Calculations on an Ag substitutional on Te in alpha-TeO2 (#92) with r2SCAN yield a distance from the Ag atom to its nearest neighbour, O (charge -3) of 2.36 Å and a displacement of the Ag atom from the lattice site (charge -3) of 0.50 Å.
With HSE06, we obtain for an Ag substitutional on Bi in Aurivillius-phase SrBi2Ta2O9 (#36) a distance from the Ag atom to its nearest neighbour, O (charge -2) of 2.40 Å and a displacement of the Ag atom from the lattice site (charge -2) of 0.15 Å.